Simulation summary

We ran r²SCAN with independent particles and HSE06's gap on tetragonal LaN4NbSr2 (P-42_1c, tetragonal) and found that its spread of the onset of absorption between polarisations is 0.06 eV, its electronic permittivity by independent particles is 6.45, its limiting solar efficiency of a film 500 nm thick is 6.7 % and its absorption coefficient at 589 nm is 0.00 per μm.

When hexagonal IrO2Rb (P6_3/mmc, hexagonal) (temperature: 300) is calculated with Boltzmann equation in PET-MAD, on a structure that the potential relaxed and DFT didn't, the share of the lattice thermal conductivity that is tunnelling between modes at 300 K by the Boltzmann equation in a learned potential is 0.35 %, the share of the heat-carrying phonons' scattering that is by four-phonon collisions at 300 K by the Boltzmann equation in a learned potential is 14.8 %, the free path beyond which half of the heat is carried at 300 K by the Boltzmann equation in a learned potential is 81.2 nm, the lattice thermal conductivity along a at 300 K by the Boltzmann equation in a learned potential is 62.63 W/(m K), the lattice thermal conductivity along b at 300 K by the Boltzmann equation in a learned potential is 62.63 W/(m K) and the lattice thermal conductivity along c at 300 K by the Boltzmann equation in a learned potential is 8.60 W/(m K).

When a cubic TaZn2(100) slab (Fd-3m, cubic) is calculated with r²SCAN+rVV10, the surface energy is 2.60 J/m².

When trigonal BrCu4Ge2HI4 (P-3m1, trigonal) is calculated with HSE06+D3, the calculated least direct gap is 0.21 eV, the calculated band gap with spin-orbit coupling is 0.00 eV, the density is 5.56 g/cm³ and the energy above competing phases is 33 meV/atom.

We ran r²SCAN+rVV10 on rhombohedral Ba2Bi3O12SnSr2 (R-3, rhombohedral) and found that its calculated band gap is 0.00 eV.

When HgGe22P6H6 (R-3) is calculated with r2SCAN meta-GGA, the formation energy is 0.06 eV per atom.

When an orthorhombic Cu2MgTe2(100) slab (Fdd2, orthorhombic) is calculated with r2SCAN meta-GGA (remark: perhaps lowered by a distortion), the surface energy is 0.27 J/m².

We ran r²SCAN+rVV10 on Cd8SbAsP2I4 (C2) and found that its calculated band gap is 1.38 eV.

We ran r²SCAN+rVV10 on rhombohedral ClN3Na2 (R-3m, rhombohedral) and found that its density is 2.02 g/cm³, its energy above competing phases is 16 meV/atom and its cohesive energy is 3.81 eV/atom.

When monoclinic B5BeZr3 (P2/m, monoclinic) is calculated with r2SCAN meta-GGA, the net magnetic moment is 0.00 μB per atom.

When orthorhombic Sr2Si (Pnma) is calculated with r2SCAN meta-GGA, the calculated band gap is 0.62 eV.

We ran r2SCAN meta-GGA on cubic Pd2Pt3Se5 (P-43m, cubic) and found that its formation energy is -0.30 eV per atom.

We ran derived from perturbation theory for the dielectric response (r²SCAN) on Pb2Te3 (C2/c) and found that its largest principal refractive index is 4.59 and its mean Born charge of Pb is 4.53 e.

We ran HSE06 with spin-orbit coupling on Sr3Hf2O7 (Cmc21) and found that its band gap with spin-orbit coupling in HSE06 is 5.78 eV, its spin splitting at the valence edge in HSE06 is 33 meV, its Rashba coefficient of the valence edge in HSE06 is 0.33 eV Å, its share of the valence edge's spins on one axis in HSE06 is 98 %, its overall share of the valence edge's spins on one axis in HSE06 is 92 % and its spin splitting at the conduction edge in HSE06 is 46 meV.

When a monoclinic O8PbSn3(021) slab (P2, monoclinic) is calculated with r²SCAN+rVV10, the surface energy is 1.63 J/m².

We ran r2SCAN meta-GGA on a tetragonal dimolybdenum nitride(101) slab and found that its work function is 3.87 eV. As measured, Mo2N (phase not stated) has a work function of 5.33 eV.

When Zn4BeO5 (Imm2) is calculated with r2SCAN meta-GGA, the volume is 10.7 Å³ per atom.

When tetragonal BS (boron monosulfide) (I4/m, tetragonal) is calculated with HSE06 hybrid DFT, the calculated least direct gap is 3.29 eV.

When indium(III) antimonide-IV (Cmcm, orthorhombic) is calculated with r²SCAN+rVV10, the spin polarisation of the current, negative for the minority spin is 0.00 %, the root-mean-square Fermi velocity is 11.00 10⁵ m/s, the lowest plasma frequency of any direction is 3.55 eV, the resistivity times mean free path is 15.7 10⁻¹⁶ Ω m², the resistivity times mean free path, along the best axis is 10.8 10⁻¹⁶ Ω m² and the resistivity times mean free path, along the worst axis is 46.2 10⁻¹⁶ Ω m².

When rhombohedral Mg4O5V (R-3m, rhombohedral) (temperature: 300) is calculated with r²SCAN+U (remark: without scattering by spins), the lattice thermal conductivity in its best direction at 300 K by the Boltzmann equation in r2SCAN+U is 30.98 W/(m K), the mean lattice thermal conductivity with one isotope of each element at 300 K by the Boltzmann equation in r2SCAN+U is 28.73 W/(m K), the lattice thermal conductivity along a at 300 K by the Boltzmann equation in r2SCAN+U is 30.98 W/(m K), the lattice thermal conductivity along b at 300 K by the Boltzmann equation in r2SCAN+U is 30.98 W/(m K) and the lattice thermal conductivity along c at 300 K by the Boltzmann equation in r2SCAN+U is 16.80 W/(m K).

We ran r²SCAN+U on orthorhombic CuO2Y (Pnnm, orthorhombic) and found that its calculated band gap is 2.69 eV. Experiment gives CuO2Y (phase not stated) an optical gap of 3.5 eV.

We ran r2SCAN meta-GGA on Ra2AuO4 (I4/mmm) and found that its density is 9.71 g/cm³, its cohesive energy is 4.22 eV/atom and its states at Fermi level is 0.08 per eV per atom.

We ran PBEsol, with the gap widened to HSE06's on PtSiS (P213) (carriers: both) and found that its electronic permittivity with the gap widened to HSE06's is 13.9 and its static permittivity with the gap widened to HSE06's is 18.6.

When La9Cu4Pd5O18 (P4/mmm) is calculated with r2SCAN meta-GGA, the shear modulus is 51 GPa and the Young's modulus is 136 GPa.

When tetragonal GeLi2S4Zn (I-4, tetragonal) is calculated with r2SCAN meta-GGA, the density is 2.91 g/cm³, the energy above competing phases is -22 meV/atom and the cohesive energy is 3.58 eV/atom. Experiment gives GeLi2S4Zn (α, orthorhombic) a density of 2.922 g/cm³ (X-ray density).

When tetragonal La3Sb4SrTe4 (P4mm, tetragonal) is calculated with r²SCAN+rVV10, the formation energy is -1.37 eV per atom.

When a trigonal Ge2Nb9Sb(01-12) slab (P-3c1, trigonal) is calculated with r2SCAN meta-GGA, the surface energy is 2.06 J/m².

When cubic H24Ni7Sr8 (Pm-3m, cubic) is calculated with r2SCAN meta-GGA, the contrast of the reflectance between polarisations at 555 nm is 0 points.

We ran r²SCAN+U on hexagonal AlBFeO12P3 (P-6, hexagonal) and found that its largest atomic moment is 4.02 μB, its magnetisation is 0.00 T and its lead of parallel spins over the best other order is -5 meV per magnetic atom.

When an orthorhombic Hf2Si3(001) slab (Pmmn, orthorhombic) is calculated with r²SCAN+rVV10, the surface energy is 2.05 J/m².

We ran r²SCAN+rVV10 on InNb3Te2I6 (P3m1) and found that its formation energy is -0.49 eV per atom.

When YPtSb (F-43m) is calculated with r2SCAN meta-GGA, the density is 9.44 g/cm³, the energy above competing phases is -173 meV/atom and the cohesive energy is 5.47 eV/atom.